Relaxed structures from a DFT study of an Al vacancy near the interface of SiO2 on the polar faces of Al0.25Ga0.75N

They can include metastable forms and reference structures, such as a clean host or a free molecule. Learned potentials proposed many of the starting structures, and made any amorphous part.

A periodic cell (Al39Ga118H12N150O146Si66, charge -3), relaxed in HSE06:
531
Lattice="11.0371 11.4701 0 -11.9201 11.4701 0 0.8757 -0.6175 24.9292" pbc="T T T"
N 2.279 8.833 0.409
N -2.992 7.18 0.499
N 4.635 11.08 0.55
N -3.409 18.645 0.466
N 1.854 20.307 0.457
N -6.86 11.061 0.606
N -2.077 4.161 0.686
N 3.286 5.716 0.688
N 0.158 6.445 0.703
N -6.062 7.931 0.702
N 5.422 7.935 0.682
N -2.516 15.617 0.67
N -5.671 16.36 0.709
N 2.851 17.181 0.728
N -0.279 17.908 0.713
N -0.725 9.563 0.848
N 7.783 10.347 0.808
N 5.794 16.362 0.752
N -1.168 21.035 0.848
N -1.108 1.14 0.927
N 1.035 3.394 0.855
N -3.7 10.318 0.854
N -10.044 11.882 0.88
N 1.445 11.869 0.869
N -1.549 12.596 0.943
N -4.698 13.37 0.878
N 6.783 13.384 0.863
N 0.593 14.853 0.862
N -7.786 14.169 0.966
N 3.689 14.16 0.955
Ga -1.179 7.712 1.24
Ga -7.393 9.3 1.232
Ga 4.1 9.307 1.247
Ga -3.896 16.885 1.236
Ga -1.641 19.181 1.248
Ga -0.32 4.7 1.344
Ga -3.452 5.404 1.257
Ga 1.936 7.036 1.255
Ga -4.263 8.511 1.32
Al 1.064 10.047 1.306
Al -10.437 10.064 1.297
Ga 6.35 11.552 1.342
Ga -8.179 12.329 1.329
Ga 3.317 12.298 1.332
Ga -0.773 16.16 1.344
Ga 1.473 18.496 1.278
Ga -2.47 2.392 1.41
Ga 2.796 3.994 1.44
Al 5.018 6.179 1.425
Ga 7.202 8.516 1.359
Al -1.993 10.848 1.448
Al 9.473 10.855 1.441
Ga -5.13 11.559 1.366
Ga -2.912 13.864 1.414
Ga 2.345 15.433 1.437
Al 4.574 17.638 1.385
Al 0.588 1.66 1.468
Al 0.157 13.109 1.469
Ga 5.462 14.633 1.507
Ga -6.01 14.664 1.511
N 3.89 9.427 3.1
N -3.453 5.45 3.243
N 4.944 5.958 3.211
N 1.949 7.008 3.234
N -1.223 7.714 3.215
N 7.381 8.539 3.197
N -7.376 9.225 3.229
N 1.024 9.986 3.213
N -3.872 16.897 3.216
N -1.588 19.169 3.214
N 0.664 21.453 3.209
N 0.619 1.645 3.327
N -0.326 4.693 3.288
N -4.328 8.477 3.264
N -2.062 10.792 3.317
N 9.474 10.829 3.306
N -5.153 11.539 3.31
N 6.332 11.573 3.284
N -8.201 12.324 3.296
N 3.273 12.377 3.292
N 0.184 13.106 3.329
N -0.746 16.149 3.288
N 4.564 17.689 3.284
N 1.547 18.483 3.26
N 2.759 3.968 3.366
N -2.941 13.864 3.355
N 8.525 13.883 3.351
N -5.991 14.621 3.415
N 5.465 14.684 3.417
N 2.36 15.482 3.368
Al 2.383 8.769 3.834
Ga -3.418 18.694 3.844
Ga -1.158 20.963 3.846
Ga 1.014 3.435 3.944
Ga -2.095 4.211 3.923
Al 3.283 5.746 3.866
Ga 0.171 6.485 3.865
Ga -2.971 7.216 3.894
Al -6.062 7.986 3.868
Ga -0.725 9.498 3.865
Ga 7.655 10.25 3.866
Ga -3.831 10.267 3.921
Ga -6.915 11.024 3.919
Ga 4.562 10.987 3.862
Ga -9.979 11.801 3.873
Ga 1.52 11.779 3.865
Ga -1.596 12.587 3.926
Ga 9.879 12.598 3.923
Ga -7.798 14.149 3.932
Ga 3.674 14.135 3.948
Ga 0.587 14.898 3.942
Ga -2.538 15.681 3.917
Al -5.621 16.443 3.875
Al 5.875 16.444 3.922
Al 2.821 17.222 3.912
Ga -0.263 17.941 3.871
Al 1.936 20.229 3.883
Ga -4.706 13.326 3.968
Ga 6.759 13.331 3.96
N 3.196 5.737 5.784
N 0.174 6.452 5.849
N -2.967 7.243 5.849
N -6.071 8.024 5.782
N 2.374 8.734 5.779
N -0.727 9.508 5.816
N 7.626 10.33 5.836
N 4.591 11.023 5.848
N -9.991 11.81 5.825
N 1.492 11.804 5.822
N -5.572 16.401 5.784
N 5.877 16.444 5.82
N 2.791 17.227 5.818
N -3.37 18.686 5.81
N 1.957 20.207 5.815
N -1.153 20.98 5.807
N 0.976 3.442 5.88
N -2.049 4.216 5.873
N -3.866 10.3 5.879
N -6.889 11.005 5.888
N -1.606 12.575 5.864
N 9.869 12.591 5.862
N -4.726 13.291 5.908
N 6.742 13.311 5.901
N -7.812 14.119 5.883
N 3.667 14.128 5.893
N 0.553 14.909 5.877
N -2.478 15.676 5.869
N -0.243 17.91 5.851
Ga 2.767 3.96 6.441
Al -0.305 4.7 6.445
Ga 4.992 6.168 6.379
Al 1.929 6.984 6.403
N 5.41 8.007 6.355
Ga 7.239 8.513 6.388
Al -7.344 9.253 6.445
Al 4.094 9.286 6.386
Ga 1.047 10.019 6.432
Ga -2.057 10.778 6.445
Ga 9.414 10.786 6.422
Ga -2.942 13.866 6.447
Ga 8.529 13.867 6.448
Al -0.741 16.16 6.443
Al 1.484 18.449 6.42
Ga -1.62 19.199 6.434
Ga 0.6 21.5 6.438
Ga 0.602 1.627 6.458
Ga -3.406 5.462 6.513
Ga -1.182 7.738 6.453
Ga -4.31 8.502 6.494
Al 6.311 11.545 6.456
Al -5.161 11.551 6.481
Ga -8.228 12.318 6.463
Ga 3.259 12.306 6.461
Ga 0.173 13.084 6.455
Ga -6.022 14.648 6.476
Ga 5.45 14.653 6.483
Ga 2.334 15.428 6.451
Ga -3.85 16.933 6.498
Ga 4.566 17.715 6.5
N -0.309 4.671 8.332
N 1.927 6.963 8.322
Al 5.432 7.989 8.338
N 4.09 9.312 8.334
N -0.744 16.133 8.331
N 1.487 18.432 8.33
N 0.633 1.583 8.405
N 2.795 3.914 8.384
N -1.215 7.767 8.405
N 7.226 8.502 8.409
N -7.308 9.227 8.362
N 1.04 10.088 8.405
N -2.056 10.766 8.385
N 9.422 10.781 8.366
N -5.17 11.571 8.378
N 6.303 11.574 8.365
N -8.258 12.353 8.426
N 3.215 12.366 8.431
N 0.193 13.049 8.404
N -2.952 13.853 8.37
N 8.523 13.859 8.372
N -6.059 14.685 8.441
N 5.415 14.699 8.443
N 2.361 15.395 8.391
N -1.646 19.226 8.387
N 0.611 21.561 8.417
N -3.454 5.444 8.469
N 5.039 6.157 8.451
N -4.354 8.477 8.462
N -3.896 16.912 8.463
N 4.613 17.715 8.499
Ga 0.119 6.465 8.923
Ga 2.371 8.767 8.922
Al 3.665 14.148 8.93
Al -7.812 14.153 8.926
Ga -0.334 17.929 8.922
Ga 1.933 20.232 8.9
Ga 1.025 3.397 9.018
Ga -2.072 4.166 9.009
Ga 3.285 5.683 9.029
Ga -3.833 10.279 8.993
Ga 7.638 10.273 8.992
Ga -6.927 11.039 9.009
Ga 4.548 11.036 9.022
Al -9.982 11.849 9.003
Al 1.494 11.828 9.011
Ga -1.622 12.574 8.956
Ga 9.854 12.572 8.956
Ga -4.723 13.379 9.011
Ga 6.754 13.366 9.01
Ga 0.582 14.858 9.019
Ga -2.52 15.64 9.002
Ga 2.83 17.154 9.027
Ga -1.184 20.998 9.019
Ga -2.972 7.236 9.1
Al -6.062 8.006 9.148
Ga -0.711 9.535 9.06
Al -5.617 16.425 9.138
Al 5.872 16.418 9.133
Ga -3.424 18.711 9.105
N -7.848 14.188 10.772
N 3.635 14.189 10.777
N -0.298 17.956 10.848
N -2.057 4.11 10.924
N 0.151 6.489 10.851
N 2.351 8.688 10.857
N -3.799 10.291 10.913
N 7.659 10.282 10.912
N -1.633 12.587 10.864
N 9.843 12.585 10.866
N -2.495 15.575 10.918
N 1.898 20.171 10.855
N 0.977 3.315 10.964
N 3.198 5.712 11.021
N -2.954 7.241 11.045
N -6.96 11.018 10.998
N 4.511 11.018 11.017
N 1.514 11.843 10.964
N -9.959 11.86 10.962
N -4.676 13.383 10.963
N 6.804 13.375 10.962
N 0.544 14.779 10.967
N 2.752 17.199 11.018
N -3.405 18.71 11.048
N -1.151 21.041 11.023
Al 1.881 6.95 11.147
N -6.142 8.078 11.138
N -0.663 9.577 11.066
N -5.618 16.401 11.11
N 5.863 16.4 11.098
Al 1.417 18.427 11.159
Ga 3.314 12.44 11.397
Ga -8.145 12.454 11.433
Ga 0.655 21.521 11.4
Al 0.529 1.555 11.532
Ga -0.288 4.679 11.506
N 5.314 8.088 11.508
Ga -2.054 10.83 11.509
Ga 9.386 10.828 11.501
Ga -5.142 11.588 11.505
Ga 6.327 11.57 11.518
Al 0.095 13.01 11.526
Al -2.911 13.842 11.533
Al 8.567 13.84 11.534
Ga -0.733 16.142 11.499
Ga 2.738 3.898 11.643
Ga 1.172 10.034 11.567
Ga 5.376 14.542 11.575
Ga -6.111 14.562 11.572
Ga 2.296 15.357 11.641
Ga -3.326 5.406 11.662
Ga -1.147 7.738 11.72
Ga -4.267 8.543 11.679
Ga 7.156 8.526 11.719
Al -7.54 9.333 11.677
Al 3.954 9.302 11.686
Ga -3.776 16.878 11.654
Ga -1.623 19.204 11.719
Ga 4.525 17.689 11.792
Ga 4.968 6.249 11.858
O -6.824 13.493 13.038
O 2.613 9.732 13.126
O 4.698 13.519 13.055
O 0.244 1.01 13.163
H 2.749 3.747 13.168
O -0.118 5.152 13.248
H -0.947 7.847 13.241
O -8.607 9.652 13.159
O -0.203 12.45 13.155
O -2.611 13.619 13.228
O 8.874 13.645 13.23
H 2.352 15.247 13.166
O -0.529 16.597 13.243
H -1.327 19.324 13.225
O -5 11.392 13.276
O 6.505 11.373 13.287
O -2.801 5.263 13.388
O -3.947 8.931 13.449
O -3.213 16.718 13.371
O 7.684 8.934 13.451
O 4.539 17.561 13.628
O 4.92 5.885 13.684
O -2.391 11.058 13.692
O 9.098 11.09 13.732
Si -1.621 12.568 13.923
Si 9.861 12.591 13.931
Si -3.967 10.429 14.015
Si 7.536 10.409 14.032
Si -1.408 5.251 14.187
Si -1.827 16.699 14.174
Si -6.698 13.758 14.641
O 3.33 7.711 14.657
Si -8.384 9.238 14.737
Si 2.987 9.279 14.68
Si 4.802 13.754 14.656
O -5.493 14.859 14.806
O 5.938 14.925 14.838
O 2.823 19.118 14.8
O 4.335 10.112 14.922
Si 4.128 6.334 14.997
Si 3.725 17.792 14.994
O -6.989 9.95 15.057
O -1.295 4.035 15.244
O -1.403 6.567 15.176
O 3.31 14.128 15.175
O -8.155 14.239 15.157
O -1.731 15.473 15.223
O 2.601 16.638 15.228
O -1.812 18.01 15.165
O 2.939 5.267 15.338
O -0.849 1.485 15.472
O 6.918 10.444 15.546
O -6.339 12.473 15.544
O -1.29 12.926 15.465
O -4.482 10.543 15.555
O 5.242 12.502 15.566
O 1.173 3.222 15.703
O 0.737 14.671 15.694
O 1.852 9.508 15.817
O -9.556 9.581 15.814
Si 5.385 10.922 15.84
Si 2.273 15.175 15.826
Si 2.696 3.755 15.853
O -3.713 5.578 15.944
Si -6.034 10.933 15.892
O -4.146 17.046 15.905
Si -0.396 2.962 16.009
Si -0.834 14.407 15.999
Si -4.77 15.532 16.09
Si 6.706 15.533 16.125
Si -2.524 6.665 16.314
Si -2.951 18.126 16.284
O -6.388 6.499 16.356
O 5.054 6.557 16.359
O 8.668 8.253 16.524
O -2.852 8.255 16.566
O -0.973 21.123 16.636
O -0.583 9.658 16.683
O -3.752 14.474 16.766
O 7.739 14.465 16.754
Si 0.558 20.874 17.147
Si 0.952 9.381 17.168
O -5.962 15.724 17.173
O 5.548 15.697 17.25
Si 9.501 9.387 17.342
O 4.915 10.574 17.342
O 2.987 3.746 17.424
Si -2.026 9.388 17.394
O -6.437 10.631 17.416
O 2.555 15.252 17.394
O -0.822 3.049 17.583
O 8.634 10.735 17.62
O -1.265 14.506 17.571
Si 5.606 5.748 17.681
O -2.9 10.725 17.698
Si 5.181 17.201 17.712
O -2.434 17.636 17.738
O -1.989 6.175 17.762
O 1.054 7.931 17.929
O 0.664 19.418 17.905
Si -2.371 2.952 18.091
Si -2.812 14.429 18.093
O -10.028 10.548 18.223
O 1.44 10.534 18.218
O -4.534 6.269 18.535
O 6.94 6.264 18.503
O 4.407 5.612 18.744
Si 3.141 4.597 18.765
Si 2.701 16.074 18.753
O 3.966 17.092 18.758
O -2.012 20.382 18.837
Si -3.018 5.768 18.946
O -1.609 8.904 18.884
Si 4.953 11.006 18.897
O 8.474 13.043 18.883
O -2.993 13.057 18.903
Si -3.465 17.245 18.926
O 1.841 5.539 18.965
Si -6.497 11.047 18.97
Si -3.426 11.518 19.035
Si 8.053 11.495 18.953
O 1.405 17.017 18.956
O -2.858 4.155 19.078
O -7.412 12.379 19.135
O 4.064 12.353 19.105
O -3.294 15.634 19.078
O 6.48 11.402 19.158
Si 1.393 7.059 19.281
O -4.99 11.452 19.317
Si 0.962 18.542 19.266
Si -10.222 11.099 19.749
Si 1.269 11.089 19.745
O 3.391 3.435 19.844
O -7.013 9.746 19.809
O 4.475 9.72 19.781
O 2.949 14.892 19.809
O 1.679 12.637 19.947
O 2.116 1.174 19.962
O 2.629 7.81 19.991
O 2.194 19.283 19.999
Si -8.328 13.327 20.1
Si 3.162 13.314 20.071
Si -1.494 9.834 20.215
Si 9.98 9.837 20.174
O -0.258 10.858 20.174
O 11.199 10.885 20.154
O -2.542 6.488 20.302
O 0.12 6.871 20.287
O -2.775 10.79 20.327
O 8.673 10.761 20.255
O -2.985 17.978 20.272
O -0.319 18.355 20.257
Si -8.198 9.106 20.723
Si 3.295 9.095 20.715
O -9.335 10.251 20.793
O 2.174 10.256 20.78
Si -1.264 7.115 21.081
Si -1.706 18.593 21.058
O -1.385 8.708 21.343
O -1.822 20.189 21.305
O -7.584 13.35 21.521
O 3.922 13.361 21.484
O -6.144 11.209 22.119
O 5.346 11.213 22.096
O 3.639 8.642 22.232
O -7.84 8.653 22.241
O -1.381 6.46 22.582
Si -6.673 12.63 22.622
Si 4.809 12.625 22.598
O -1.807 17.933 22.554
O 6.171 8.631 23.146
O 5.355 4.185 23.202
O 1.539 7.324 23.22
O -5.335 8.638 23.182
O 4.922 15.682 23.232
O 0 4.3 23.286
O 2.77 4.729 23.302
O -3.133 15.534 23.336
O -0.436 15.752 23.277
O 2.324 16.18 23.345
O 1.13 18.777 23.253
O -1.251 1.937 23.369
O -2.697 4.106 23.391
O -4.08 6.265 23.409
O -5.478 13.409 23.378
O -1.685 13.381 23.365
O 5.999 13.421 23.358
O -4.495 17.738 23.394
O 1.558 0.873 23.508
O 4.708 6.607 23.52
O 8.772 8.35 23.53
Ga 6.039 10.366 23.532
O 7.782 10.914 23.514
O 1.113 12.348 23.525
O -2.744 8.334 23.57
Si 2.69 8.38 23.555
O 2.018 9.878 23.633
Ga -5.462 10.376 23.559
O -1.146 10.351 23.633
O 10.351 10.367 23.601
O -3.717 10.9 23.582
O 4.237 18.087 23.559
Si 2.265 19.848 23.567
Ga 1.212 5.58 23.685
Si -2.525 6.75 23.696
O -9.449 9.867 23.676
O 3.678 12.15 23.725
Ga -4.897 15.204 23.729
Ga 6.579 15.186 23.739
Ga 0.755 17.036 23.699
Si -2.948 18.241 23.682
Si -1.261 3.474 23.803
Si 4.22 5.083 23.832
O -7.79 12.129 23.758
Si -1.707 14.925 23.785
Ga -0.192 0.602 23.888
Si -5.329 7.238 23.86
Si 6.168 7.241 23.856
Ga -0.629 12.058 23.901
Si 3.769 16.55 23.86
Si -2.613 9.856 24.019
Si 8.877 9.872 23.988
Si 2.286 11.412 24.047
Si -9.199 11.416 24.057
H 1.937 2.757 24.762
H 0.099 9.041 24.758
H -3.86 12.727 24.785
H 7.62 12.735 24.769
H 1.498 14.207 24.769
H -0.352 20.516 24.759
H -6.816 13.595 24.884
H 4.65 13.577 24.873
